Calculated properties

Calculations on Pb3Zn2Te5 [I-4m2] with B1WC yield a calculated VBM–CBM gap of 1.0 eV. With MACE-MPA-0 (machine-learned potential), we obtain for scheelite-type NaBiW2O8 [I-4, no. 82] a cell volume per atom of 14 Å³ per atom. With PET-OMat-S (machine-learned potential), we obtain for ordered In0.8Ga0.2P0.8As0.2 [I-4m2, no. 119] (P = 2 GPa) a softest optical mode frequency at q = 0 (negative if unstable) of 45.58 cm-1. With HSE12, we obtain for BeCd3TeS3 [R3m] a calculated VBM–CBM gap of 2.3 eV.